First-principles data

1. Pt₂Sn₂S₇Se (space group P3m1, no. 156), (0001) in-plane biaxial strain of -2.25%: PET-OMAD-S+D3(BJ) (machine-learned potential) (remark: doubtful: it relaxed to a cell whose proportions differ from the given one's by over 8%) volume per atom 18.4 A^3/atom
2. Ti₂ZrHfN₄ (space group Cmmm, no. 65), (001) in-plane biaxial strain of +3%: r2SCAN volume per atom 11.3 A^3/atom
3. InSc₃N₄ (space group C2/m, no. 12): PBE unit cell dimension a 10.68 Å, b-axis lattice constant 3.239 Å, lattice parameter c 5.592 Å, density 5.326 g/cm3, average nearest-neighbor distance ⟨dNN⟩ 2.244 Å, lattice angle β of the conventional cell 99.74 °
4. SnGe₂C (space group P3m1, no. 156): PET-OMAD-S (machine-learned potential) (remark: doubtful: it includes the strain energy of another functional's geometry) formation energy from the elements 0.48 eV atom⁻¹